Task: estimate the r²SCAN+U result for a (001) slab of monoclinic FeNbO4 in P2/c (outermost layer 2 O, subsurface FeNb, from the bulk band edges).
Answer: VBM depth below vacuum 7.26 eV

Q: What does r²SCAN+U give for the (100) surface of double perovskite Ba2NiMoO6 in Fm-3m (ending in half a plane of Ba over O)?
A: The calculated electronic band gap of the surface is 2.60 eV.

Q: What does DFT-r2SCAN give for C_Si–N_i in 4H-SiC (remark: C_Si–N_i(0) can rearrange into a lower defect; C_Si–N_i(-1) can rearrange into a lower defect; C_Si–N_i can rearrange into a lower defect)?
A: The transition level ε(0/−) measured from the VBM is 1.78 eV.

Q: What does DFT-r2SCAN give for a (0001) slab of Sc5Bi3S in P63/mcm (outermost layer ScS (out of Sc2S), subsurface Sc3Bi3)?
A: The WF is 3.32 eV.

Task: estimate the DFT-r2SCAN result for a neutral V_Y center in antiperovskite Y3InC (Y-rich growth conditions).
Answer: defect formation energy (no ionic relaxation) 4.94 eV

Task: estimate the DFT-r2SCAN result for a neutral V_Y center in Y5Ge3C in P63/mcm (4d (1/3, 2/3, z) with z = 0, Y-rich chemical potentials) (remark: Another defect let the crystal relax to a form that is 5 meV per atom lower, so the crystal may be unstable, though in a metal so small a gain may come from the sampling of k-points).
Answer: formation energy 1.95 eV

Task: estimate the DFT-r2SCAN result for the (110) surface of Ca2Pt2Ge in C2/c (ending in Ca over Pt).
Answer: displacement of surface calcium atoms away from the middle of the slab -0.14 Å

Task: estimate the r²SCAN with HSE06 band edges result for Pm on Cu's site in BaCuSF in P4/nmm (remark: further charges may be stable).
Answer: number of unpaired electrons outside 4f shells in charge state +2 0.00, number of unpaired electrons outside 4f shells in charge state +1 1, number of unpaired electrons outside 4f shells in charge state 0 0.00 and number of unpaired electrons outside 4f shells in charge state -2 0.00

Task: estimate the DFT-HSE06 result for interstitial N next to interstitial N in monoclinic HfO2 in P21/c (remark: N_i–N_i(-6) can rearrange into a lower defect; N_i–N_i(-6) is lower with its parts further apart; the host may rearrange around N_i–N_i(-6); N_i–N_i(-6) may not be converged; shallow levels aren't counted).
Answer: minimum stable charge -6 e

Q: What does DFT-r2SCAN give for vacancy-mediated vanadium diffusion on the Ni sublattice in fluorite-type NiSi2 in Fm-3m (remark: The search reached its limit of time before it had tried every likely hop, so a lower path is likelier than usual; The final single points moved r2SCAN's barrier by +0.37 eV, so it depends on the k-points, or on which electronic state a run finds; In r2SCAN the search met a form with two or more host atoms on other elements' sites, 2.4 eV under the path's top)?
A: The E_m (3D) is 3.17 eV and the highest TS energy among impurity hops is 3.00 eV.

Q: What does DFT-HSE06 give for a (110) slab of Ba2CuF6 in Cmce (outermost layer F, subsurface Ba, from the bulk band edges)?
A: The conduction band minimum below the vacuum level is 2.47 eV.

Task: estimate the DFT-r2SCAN result for a (11-20) slab of La3WO6(BO3) in P63 (outermost layer La, subsurface La and 2 O).
Answer: displacement of surface lanthanum atoms away from the middle of the slab -0.36 Å